Computed values

## vacant O site near the boundary between Al2O3 and Al0.25Ga0.75N(0001), Al0.25Ga0.75N(000-1)/a-Al2O3, N face, interface 2, 4.7 Å into a-Al2O3, site coordinated by 3 Al
HISS results
remark: one site in one model; a lower structure may be missing; the same calculation in HSE06 missed its lab check
defect transition level (+2/+1) above EV of Al0.25Ga0.75N: 3.34 eV

## an N vacancy near the interface of Si3N4 on the polar faces of Al0.25Ga0.75N, 2.3 Å into the amorphous Si3N4 from interface 2, the N face, (000-1), of Al0.25Ga0.75N against Si3N4, at a site bonded to 3 Si
TASK results
remark: one site in one model; a metastable level in HSE06; a nearby site is lower; a lower state of another sort isn't counted; the defect moves or rebonds away from this site; not converged with the cell's size; the same calculation in HSE06 missed its lab check
defect transition level (0/-1) above EV of Al0.25Ga0.75N: 2.03 eV